Simulation summary

Crystal	System	Functional	Remark	Initial-state O 1s core-level shift (CLS) from the mean O binding energy in the defect-free film [eV]	O 1s binding energy shift in the initial-state approximation, relative to the same atom without the defect [eV]
low-density a-InGaZnO₄ (ρ = 5.53 g/cm³)	O atom (bonded to 3 Ga; 2.97 Å from the defect) at an O vacancy holding one H (charge -1; as H on metal; the missing O was bonded to 1 In, 1 Ga and 1 Zn; nearest metals Zn at 1.8 Å, In at 2.4 Å, Ga at 2.8 Å, In at 2.9 Å and Zn at 3.0 Å)	r2SCAN	not checked against measurements; a learned potential made the glass; metals trap two of the electrons, and in HSE06 such forms are almost never as stable as charge +1; includes a lasting rearrangement of the glass; without the cell's charged background, about 0.2 eV higher per unit of positive charge; with the core hole its sign may differ	0.28	-0.12